Simulation summary

CH2C(O)CC(CH)O* dissociation into CH2C(O)CCO* and CH* on Ir(211)
functional: r2SCAN+rVV10//rev-vdW-DF2
remark: not checked against measurements
ΔE of reaction with adsorbates at infinite separation: -0.07 eV

interstitial H at the coincidence interface of Si-terminated CoSi2(111) with β-Si3N4(0001), 1 solute per 0.49 nm², 4:1 surface unit cell match, twist angle 0°, Si3N4 strain -1.2% and -1.2%
functional: r2SCAN
remark: not checked against measurements; an idealized interface, with no sites tried inside the Si3N4; may not be fully relaxed; the fracture surfaces are metastable; includes a transfer of charge that parted faces wouldn't have
free surface segregation energy, bulk CoSi2 interstitial site → Si3N4 fracture surface (negative when surface-bound): -1.95 eV

AlAs (aluminum arsenide), La_Al, neutral charge state, defect density 1×10²⁰ cm⁻³
functional: r2SCAN + T-matrix and Boltzmann transport
remark: this method missed its lab check
LTC at 300 K with the defect modelled solely by its mass difference ΔM: 37.8 W m-1 K-1
κL (300 K, defect IFC perturbation only): 27.8 W m-1 K-1

the gas-phase ion-pair formation e⁻ + AlCl(OSiH3) → AlCl⁺ + SiH3O⁻ + e⁻
functional: r2SCAN-D4//ωB97X-D3(BJ)
remark: not checked against measurements
thermochemical onset at 0 K: 9.72 eV

gas-phase reaction Ti(OtBu)4 + H2 → TiH(OtBu)3 + tBuOH
functional: r2SCAN-D4//PBE0-D3(BJ)
remark: not checked against measurements
ΔrH(298 K): 155.0 kJ/mol

Ti(NH)I2(a) → TiNI2(a) + H(a) on TiN(100)-N/Ti
functional: harmonic transition-state theory on rev-vdW-DF2
remark: this method missed its lab check on barriers
log10(kf/s⁻¹) at 200 °C: 0.5
log10(kf/s⁻¹) at 300 °C: 2.5
log10(kf/s⁻¹) at 400 °C: 4.0
log10 of the reverse reaction rate per site in s⁻¹ at unit coverages and 300 °C: 8.6

gas-phase reaction GeMe3(OSiMe3) → GeMe3 + OSiMe3
functional: a collision-limit estimate on r2SCAN-D4//PBE0-D3(BJ)
remark: not checked against measurements
upper limit of log10 k∞ (k∞ in s⁻¹) at 200 °C: -29.0
upper limit of log10 k∞ (k∞ in s⁻¹) at 300 °C: -20.5
upper limit of log10 k∞ (k∞ in s⁻¹) at 400 °C: -14.6

In-Ga-Zn oxide (amorphous, 3:1:2 metal atomic ratio), Zn atom (bonded to 5 O at 1.98 to 2.23 Å), defect-free, melt-quenched sample 3
functional: r2SCAN
remark: such values missed their lab check; a learned potential made the glass
⁶⁷Zn C_Q: 13.0 MHz
η (EFG): 0.67

C_i at an asymmetric Σ27 GB in bcc Mo ((1 -4 1)/(-11 -4 5), 35.4°), site ranked 1 of 67 by stability with a machine-learned interatomic potential (1 = most stable), 0.79 solute atoms/nm²
functional: PBEsol
remark: not checked against measurements; the solute changed the boundary's structure
segregation energy vs. lowest-energy bulk site in Mo (E_seg < 0: bound): -2.47 eV

Mo monomer on Ta(110) with a quarter of the first-layer atoms replaced by Cr
functional: transition-state theory on r2SCAN+rVV10 with PBEsol's prefactor
remark: not checked against measurements; the added element's arrangement is assumed; the prefactor is assumed, and may be tenfold off
kex per path, adatom ↔ surface atom (T = 25 °C): 7.7e-08 s⁻¹
kex per path, adatom ↔ surface atom (T = 100 °C): 0.00064 s⁻¹
kex per path, adatom ↔ surface atom (T = 250 °C): 19 s⁻¹
kex per path, adatom ↔ surface atom (T = 400 °C): 5500 s⁻¹

clean ruthenium (0001) surface, isopropanol adsorbed, 1.01 nm² supercell
functional: optB88-vdW//r2SCAN+rVV10
remark: not checked against measurements
molecular adsorption energy (negative if bound): -0.94 eV

α-cristobalite SiO2(101) with 4.9 Q³ silanols/nm², C atom (in a molecule with no bond to the surface; bonded to H and 2 O) of intact adsorbed HCOOH, θ = 0.61 nm⁻²
functional: r2SCAN on r2SCAN+rVV10 geometries
remark: less sure, as electrons probably drifted into a level that the hole pulls down
Bader charge on C in the core-hole state, including the charge of the hole: 0.53 e
adsorbate Bader electron gain in the core-hole state (overstates charge transfer): 0.13

gas-phase dissociative electron attachment e⁻ + NbO(OMe)2 → NbO(OMe)⁻ + OCH3
functional: CCSD(T)//ωB97X-D3(BJ)
remark: not checked against measurements; some of this molecule's thresholds have a large triples correction; a ground state's spin is unsure
thermochemical onset at 0 K: 3.95 eV

O-site N dopant in a-InGaZnO4 (270 K/ps quench), first shell of the O site before the defect is introduced: Ga at 1.82 Å, In at 2.13 and 2.18 Å
functional: HSE06 (relaxed in HSE06)
remark: a learned potential made the glass; not checked against measurements, and a related check on crystals missed; one site in one model
trap depth Ec − Et (+1/0): 1.00 eV
trap depth Ec − Et (0/-1): 0.48 eV
trap level Et − Ev (+1/-1): 1.66 eV
trap level Et − Ev (+1/0): 1.40 eV
trap level Et − Ev (0/-1): 1.93 eV

sublimation of Ga2Cl4H2, molecular crystal, space group C2/c, Z = 2 in the primitive cell
functional: rev-vdW-DF2
remark: this method missed its lab check on differences between like compounds; probably too high, as the crystal has no thermal expansion or disorder; a very soft mode may overstate the entropy and pressure
sublimation entropy ΔS_sub at 298 K and 1 bar: 198 J/(mol K)

dissociative electron capture by CF2=CH in the gas phase to give CF2C⁻ and atomic hydrogen, parent molecule: 2,2-difluorovinyl radical
functional: ωB97M-V//ωB97X-D3(BJ)
remark: not checked against measurements
thermochemical onset at 0 K: 2.04 eV

one Ta atom replacing one Si atom 4.6 Å under the Si-terminated (111) face of NiSi2
functional: RPBE on rescaled rev-vdW-DF2 geometries
remark: the same calculation in rev-vdW-DF2 missed its lab check on pure metals
substitution energy of Ta for Si relative to bulk Ta and bulk Si: 0.74 eV

bulk InP (F-43m) in which 1.56% of the indium sites are occupied by silicon (impurity density 3.1×10²⁰ cm⁻³), neutral dopant repeated periodically, cell clamped at the dopant-free r2SCAN+rVV10 lattice, SO coupling ignored
functional: LAK on r2SCAN geometries
remark: the same calculation in HSE06 missed its lab check; the Fermi level is uncertain; the sampled k-points may miss some valleys
Fermi energy EF above the valence-band maximum (VBM): 2.300 eV
energy upshift ΔE of the fundamental absorption edge: 0.782 eV

adsorbate-free Rh(111), surface Rh atom (bonded to 9 Rh, and to O of the adsorbate; 0.1 Å above the adsorbate-free surface's top heavy atom; one of 3 alike) beside intact adsorbed O2, θ = 1.01 nm⁻²
functional: r2SCAN+rVV10
smallest bond length d(Rh–Rh): 2.66 Å
max. Rh-Rh bond distance: 2.74 Å
substrate–adsorbate bond distance d(Rh–O): 2.08 Å

free pair of neutral rhodium and thallium atoms, lowest-lying state found, central collision (b = 0), energy in the centre-of-mass frame
functional: scalar-relativistic MP2
remark: not checked against measurements; lacks spin-orbit coupling, which matters here
minimum approach distance at an energy of 30 eV: 1.515 Å
minimum approach distance at an energy of 100 eV: 1.252 Å

β-Si3N4 (P6_3/m, No. 176), nearest-neighbor P_Si–C_Si pair, charge 0, C1 symmetry, local vibrational mode: the 2nd highest of 4, mostly of atoms other than the defect's P and C, in a phonon gap
functional: RPBE at r2SCAN's lattice
remark: its lab check passed, but had no case like this
harmonic vibrational wavenumber: 829 cm-1

reaction of adsorbed Hf(NH3)I3 to give adsorbed Hf(NH2)(HI)I2 on a slab of HfN(100) terminated by Hf/N
functional: r2SCAN+rVV10//rev-vdW-DF2
remark: the same calculation in rev-vdW-DF2 missed its lab check; the program warned about an electronic state
transition-state energy relative to the adsorbed reactant: 1.66 eV

[Ta(C4H3O6)(OH)3]⁻ anion in water, distorted octahedral, singlet, ligand bound by 1 alcohol O and 2 carboxyl O, protonated at alcohol O; ligand, in any protonation state: L-tartrate
functional: B3LYP-D4/C-PCM with no outer waters
harmonic frequency of the highest-energy normal mode: 3822 cm-1

Ce-doped orthorhombic Pbcn Hf0.5Zr0.5O2 with 6.25% of cation sites doped, lattice-matched to the polar phase's (001) plane under -3% biaxial strain, own minimum-energy orientation, cation disorder from a single Hf15Zr15Ce2O64 SQS
functional: r2SCAN+rVV10
effective coordination number around O: 2.9
mean bond length at O sites: 2.082 Å